m-hafnium(IV) oxide, Ca_Hf-S_O complex, charge-state-specific ground-state geometry; DFT-HSE06 (remark: not checked against measurements); (0/-2) charge transition level above the VBM at -1.5% hydrostatic volume change: 2.705 eV; (0/-2) charge transition level above the VBM at +1.5% hydrostatic volume change: 2.796 eV; thermodynamic transition level ε(0/-2) relative to the valence band maximum under -2% biaxial strain in the (001) plane: 2.971 eV; thermodynamic transition level ε(0/-2) relative to the valence band maximum under +2% biaxial strain in the (001) plane: 2.630 eV; ε(0/-2) − E_VBM under [100] uniaxial stress at -1% strain: 2.708 eV; ε(0/-2) − E_VBM under [100] uniaxial stress at +1% strain: 2.793 eV